Computed values

Ti₂SiGe₃ (C2), (100) facet, 6.5 Å slab | rev-vdW-DF2 | work function: 4.50 eV
HfSnS₂Se₂ (P2/m), 2D form, 2 ML | LDA | work function: 6.10 eV